| Formula | System | Method | Remark | Result |
|---|---|---|---|---|
| Ni(cyclo[CCHCHCHCH])(NO) adsorbed on Al/Ni-terminated NiAl(110) | - | rev-vdW-DF2 | - | minimum Ni-Ni bond length between adsorbate and surface 2.44 angstrom; d(Ni_ads–Al_surf), shortest 2.50 angstrom; d(C_ads–Al_surf), shortest 2.05 angstrom; d(N_ads–Ni_surf), shortest 1.88 angstrom; d(N_ads–Al_surf), shortest 1.90 angstrom; d(O_ads–Al_surf), shortest 1.85 angstrom |
| TiN(111)–orthorhombic Hf0.5Zr0.5O2–TiN(111) sandwich structure with its oxygen content raised by 5.6 atoms/nm² | O atom (bonded to 2 Hf at 2.10 to 2.20 Å and 2 Ti at 2.23 to 2.41 Å; 2.3 Å from the defect's centre; 1.5 Å into the orthorhombic Hf0.5Zr0.5O2 from the electrode's outer plane that the polarization points towards) at a Ti vacancy (in the electrode's outer plane that the polarization points towards) in a stack | PBEsol ΔSCF on r²SCAN geometries | atoms' shifts narrowly missed their lab check; one small model of the interface; the oxide has a head-to-head domain wall; the oxide's binding energies are probably too high | XPS binding energy of O 1s with respect to the Fermi level, calibrated to a single experimental line 531.31 eV |
| free-standing wurtzite (P6_3mc) AlN(0001) slab with 6 cation layers | 2×2 supercell, 3 OH⁻ adsorbed on the positive surface and as many H⁺ on the negative surface per 33 Å² cell | r²SCAN+rVV10 | not checked against measurements | surface stress along the 6.20 Å cell edge (tensile positive) 2.63 N/m; surface stress perpendicular to the 6.20 Å cell edge (tensile positive) 3.05 N/m; magnitude of the surface shear stress along the 6.20 Å cell edge 0.22 N/m |
| the reaction SiHF3* → SiHF2* + F* on Mo(111) | - | harmonic transition-state theory on r²SCAN+rVV10//rev-vdW-DF2 | the same calculation in rev-vdW-DF2 missed its lab check on barriers; it probably has a faster way to split; the saddle is mainly another motion than the bond's breaking | log10 of the forward rate coefficient in s⁻¹ at 200 °C 10.9; log10 of the forward rate coefficient in s⁻¹ at 300 °C 11.2; log10 of the forward rate coefficient in s⁻¹ at 400 °C 11.3; log10 of the site-normalized backward rate constant in s⁻¹ at unit coverages, 300 °C -5.4; log10 of the fraction of gas-phase collisions with the surface that lead to reaction at 300 °C -0.3 |
| rearranged form of bare monoclinic HfO2(001) | recoil ejection of Hf from the surface, Hf sitting 0.92 Å below the top atom, 5-fold coordinated to substrate O, one run after a 15.09 eV kick straight out along the normal, lateral cell area 1.06 nm², 0 K | r²SCAN molecular dynamics | may be off, as the trajectory didn't conserve energy well | magnetic moment from the spin density inside the Hf's atomic spheres at a simulation time of 136.87 fs 0.00 μB; magnetic moment from the spin density inside the Hf's atomic spheres at a simulation time of 174.1 fs 0.00 μB; magnetic moment from the spin density inside the Hf's atomic spheres at a simulation time of 217.67 fs 0.00 μB |
| non-crystalline Al2O3 with 7.2 surface OH groups per square nanometer | Mo(CO)6 adsorbed on a full inhibitor layer of (dimethylamino)trimethylsilane (bound by SiMe3(NMe2) + H* → SiC3H9* + C2H7N; 2.7 per nm²), less one molecule per cell,, 1.11 nm² of surface per supercell | rev-vdW-DF2//r²SCAN+rVV10 | not checked against measurements; one patch of a glass that a learned potential made; the slab has a lower form | molecular adsorption energy (negative if bound) -0.50 eV |
| reaction Ir(acac)2* + O* → Ir(acac)* + CH3C(O)2CHC(CH3)O* on Ir(211) | acac: acetylacetonate | optB88-vdW//rev-vdW-DF2 | this method puts whole depositions too far uphill | reaction energy E_rxn, non-interacting separate adsorbates 0.79 eV |
| SnS-type GeS monolayer | under +2% biaxial strain, relaxed from a polar initial structure | r2SCAN | not checked against measurements | armchair 2D stress σ_ac (positive = tensile) 0.57 N/m; σ_2D along the zigzag direction (tensile > 0) 1.23 N/m |